[rev-vdW-DF2//r²SCAN+rVV10] HexSH adsorbed on α-cristobalite SiO2(101) with 4.9 single silanols per nm², coverage 0.61 × 10¹⁴ cm⁻², molecular state (remark: the same calculation in r2SCAN+rVV10 missed its lab check): adsorption energy E_ads (negative = exothermic) = -0.75 eV